Calculated properties

Crystal, Space group, Method, Result
Ti2C, Fd-3m, r2SCAN, density 4.47 g cm⁻³; decomposition energy (negative if stable) 5 meV per atom; cohesive energy of the solid 6.41 eV/atom; DOS at EF 0.38 per eV per atom
MgZnSn, F-43m, r2SCAN, density 5.35 g cm⁻³; decomposition energy (negative if stable) 22 meV per atom; cohesive energy of the solid 2.26 eV/atom; DOS at EF 0.19 per eV per atom
Sc5NbN6, C2/m, r2SCAN, density 4.99 g cm⁻³; decomposition energy (negative if stable) 23 meV per atom; cohesive energy of the solid 6.66 eV/atom; DOS at EF 0.22 per eV per atom
Th2C2Se, C2/c, r2SCAN, density 9.36 g cm⁻³; decomposition energy (negative if stable) -97 meV per atom; cohesive energy of the solid 7.04 eV/atom; DOS at EF 0.31 per eV per atom
Cu24PtTi3Mo4Se32, Cm, r2SCAN, density 5.62 g cm⁻³; decomposition energy (negative if stable) 33 meV per atom; cohesive energy of the solid 3.84 eV/atom
Sr4CoTaO8, Cmmm, r2SCAN+U, density 6.34 g cm⁻³; decomposition energy (negative if stable) -26 meV per atom
CdSbO2F, P21/m, r2SCAN+rVV10, density 6.21 g cm⁻³; decomposition energy (negative if stable) 8 meV per atom; cohesive energy of the solid 3.87 eV/atom
Mg16Cr7SbN24, Pm, r2SCAN, density 3.50 g cm⁻³; decomposition energy (negative if stable) 39 meV per atom; cohesive energy of the solid 4.33 eV/atom